ordered Hf0.5Zr0.5O2 in Pc, complex formed by tungsten incorporated on the hafnium sublattice and interstitial oxygen (W_Hf–O_i), polar orthorhombic phase, Hf and Zr in alternate (001) planes, charge 0, at a 3-fold site of O, C1 symmetry, local vibrational mode: the highest of 2, mainly a stretch of W-O; r²SCAN (remark: its lab check passed, but had no case like this); harmonic wavenumber ν̃ 848 cm-1; harmonic vibrational frequency with ¹⁸O substituted for ¹⁶O at the defect O atom 836 cm-1